{"formula": "CdGa3P5Sn", "sg": "P1, No. 1", "case": "(03-1) facet", "xc": "r2SCAN+rVV10", "surface energy [J/m²]": 0.97}